Computed values

With PBEsol, we obtain for GaCoFeMn (F-43m) a density of states within about 0.2 eV of the Fermi level of 0.976 states/eV per atom, a mean Fermi velocity of 1.134 10⁵ m/s, a spin polarisation near the Fermi level of 90.14 % and a largest spin moment on one atom of 2.385 μB.
With rev-vdW-DF2, we obtain for PtSbTe3 (R-3m) a lattice constant a of 4.069 Å, a density of 8.480 g/cm³ and a mean distance to the nearest neighbour of 2.857 Å.
Calculations on Al4MoTi (F222) with SevenNet-l3i5 (machine-learned potential) yield a volume of 15.6 Å³ per atom.
With PBEsol, we obtain for zinc silicon nitride (R3m) a bulk modulus of 186 GPa.
With SevenNet-0 (machine-learned potential), we obtain for LuGa3O6 (Cm) a formation energy of -2.32 eV per atom.
Calculations on Sn2GeC (P-4m2) (-2% biaxial strain in the (001) plane) with PET-OMat-S (machine-learned potential) yield a volume of 22.3 Å³ per atom.
With rSCAN, we obtain for ordered In0.75Al0.125Ga0.125S (Amm2) a mean electron effective mass of 0.42 electron masses.
Calculations on PtCo2Fe3 (Cmmm) with PBE yield a density of states within about 0.2 eV of the Fermi level of 0.952 states/eV per atom, a spin polarisation near the Fermi level of -71.92 % and a largest spin moment on one atom of 2.894 μB.
Calculations on GeSi3O8 (P3) with r2SCAN yield a mean electron effective mass of 0.61 electron masses.
Calculations on NbZrC2 (P3m1) with WC yield a density of states within about 0.4 eV of the Fermi level of 0.312 states/eV per atom.
Calculations on FeZrRbAs2 (I-4m2) (AFM, alternating (101) planes) with PBEsol yield a density of states within about 0.4 eV of the Fermi level of 0.606 states/eV per atom, a largest spin moment on one atom of 2.557 μB and an energy relative to the ferromagnetic start of 41.52 meV per Fe atom.
With B3LYP, we obtain for Bi2AuAgBa2 (P-6m2) (-2% strain applied along the [0001] axis) a computed band gap of 0.00 eV.